Computed values

ordered inverse spinel magnesium gallium oxide in P4122, Mg antisite on the Ga site, 4b site (0.5, 0.24, 0)
functional: r²SCAN with HSE06 band edges
zero phonon line (electron capture at charge 0): 3.32 eV
relaxation energy (electron capture at charge 0): 1.14 eV
mean phonon energy (electron capture at charge 0): 60 meV
lower bound on the Huang Rhys factor (electron capture at charge 0): 19.1
classical barrier to nonradiative capture (electron capture at charge 0): 1.04 eV
emission peak if radiative (electron capture at charge 0): 2.18 eV

Ba2ScO3F in I4mm, missing Ba atom, 2a position with (x, y, z) = (0, 0, 0)
functional: r²SCAN with HSE06 band edges
zero phonon line (electron capture at charge -1): 4.09 eV
relaxation energy (electron capture at charge -1): 0.91 eV
mean phonon energy (electron capture at charge -1): 45 meV
lower bound on the Huang Rhys factor (electron capture at charge -1): 20.4
classical barrier to nonradiative capture (electron capture at charge -1): 2.79 eV
emission peak if radiative (electron capture at charge -1): 3.18 eV

PtS2 (platinum disulphide) in R-3m, interstitial H
functional: r²SCAN+rVV10 with HSE06 band edges
zero phonon line (hole capture at charge 0): 1.08 eV
relaxation energy (hole capture at charge 0): 0.66 eV
mean phonon energy (hole capture at charge 0): 20 meV
lower bound on the Huang Rhys factor (hole capture at charge 0): 33.9
classical barrier to nonradiative capture (hole capture at charge 0): 0.07 eV

Mg2HfO4 in C2/m, missing Mg atom
functional: r²SCAN with HSE06 band edges
zero phonon line (electron capture at charge -1): 3.52 eV
relaxation energy (electron capture at charge -1): 1.48 eV
mean phonon energy (electron capture at charge -1): 53 meV
lower bound on the Huang Rhys factor (electron capture at charge -1): 28.2
classical barrier to nonradiative capture (electron capture at charge -1): 0.70 eV
emission peak if radiative (electron capture at charge -1): 2.04 eV

double perovskite Ba2ZnMoO6, interstitial H
functional: r²SCAN with HSE06 band edges
remark: further charges may be stable
zero phonon line (hole capture at charge 0): 2.97 eV
relaxation energy (hole capture at charge 0): 0.82 eV
mean phonon energy (hole capture at charge 0): 73 meV
lower bound on the Huang Rhys factor (hole capture at charge 0): 11.1
classical barrier to nonradiative capture (hole capture at charge 0): 1.42 eV
emission peak if radiative (hole capture at charge 0): 2.15 eV

spinel ZnIn2O4 in Fd-3m, interstitial O
functional: r²SCAN with HSE06 band edges
zero phonon line (electron capture at charge +1): 1.55 eV
relaxation energy (electron capture at charge +1): 1.17 eV
mean phonon energy (electron capture at charge +1): 83 meV
lower bound on the Huang Rhys factor (electron capture at charge +1): 14.0
classical barrier to nonradiative capture (electron capture at charge +1): 0.03 eV

ordered Cd0.75Zn0.25S in P-43m, native S interstitial
functional: r²SCAN with HSE06 band edges
zero phonon line (electron capture at charge +1): 1.72 eV
relaxation energy (electron capture at charge +1): 0.40 eV
mean phonon energy (electron capture at charge +1): 37 meV
lower bound on the Huang Rhys factor (electron capture at charge +1): 10.8
classical barrier to nonradiative capture (electron capture at charge +1): 1.08 eV
emission peak if radiative (electron capture at charge +1): 1.32 eV

cinnabar-type mercury(II) telluride, Hg antisite on the Te site
functional: r²SCAN+rVV10 with HSE06 band edges
zero phonon line (hole capture at charge -2): 0.64 eV
relaxation energy (hole capture at charge -2): 0.18 eV
mean phonon energy (hole capture at charge -2): 8 meV
lower bound on the Huang Rhys factor (hole capture at charge -2): 22.6
classical barrier to nonradiative capture (hole capture at charge -2): 0.30 eV
emission peak if radiative (hole capture at charge -2): 0.46 eV